According to HSE06, a regular Si-Si bond with added 2 H near the interface of SiO2 on Si(001) (distance from interface 2 into the amorphous SiO2: 0.2 Å) (remark: one site in one model; the passivant doesn't stay bonded at the defect; the defect moves or rebonds away from this site; this method missed its lab check) has a Fermi-contact term A_iso for Si-29, atom of highest spin density, q = +1 of -123.4 MHz.